1. In<sub>2</sub>AlPd<sub>9</sub> in Immm, #71: PBEsol density of states within about 0.4 eV of the Fermi level 0.557 states/eV per atom, shear modulus (Hill average) 50.41 GPa, Young's modulus (Hill average) 138.2 GPa, highest zone-centre vibration of the computed cell 251.6 cm⁻¹, energy of mixing from Pd3In and Pd3Al in the I4/mmm structure 1.076 meV/atom, Poisson's ratio (Hill average) 0.370
2. Al<sub>5</sub>GaN<sub>3</sub>As<sub>3</sub> in P3m1, #156, lattice fixed to that of GaAl<sub>5</sub>N<sub>3</sub>P<sub>3</sub>: rVV10 density of states within about 0.4 eV of the Fermi level 0.100 states/eV per atom
3. In<sub>3</sub>AlCu<sub>2</sub>Y<sub>6</sub> in I4mm, #107: PBEsol density of states within about 0.4 eV of the Fermi level 0.708 states/eV per atom, shear modulus (Hill average) 35.22 GPa, Young's modulus (Hill average) 90.28 GPa, elastic constant C11 118.4 GPa, elastic constant C12 27.68 GPa, elastic constant C13 57.81 GPa
4. Ir<sub>2</sub>Cr in C2/m, #12: HISS density of states within about 0.4 eV of the Fermi level 0.571 states/eV per atom, highest zone-centre vibration of the computed cell 259.4 cm⁻¹, largest spin moment on one atom 3.410 μB
5. AlAu in P4/nmm, #129: HSEsol density of states within about 0.4 eV of the Fermi level 0.233 states/eV per atom
6. Pt<sub>5</sub>Rh in P2/m, #10: LDA (VWN) density of states within about 0.4 eV of the Fermi level 1.582 states/eV per atom
7. L10 PtCr: WC density of states within about 0.4 eV of the Fermi level 1.086 states/eV per atom, largest spin moment on one atom 2.217 μB; vs lab value: PtCr (CuAu (L1_0) type, P4/mmm): ordered moment 2.24 μB (for Cr, 298 K, neutron diffraction)
8. PbSiTe3 in P-31m: HSE06 density of states within about 0.4 eV of the Fermi level 0.410 states/eV per atom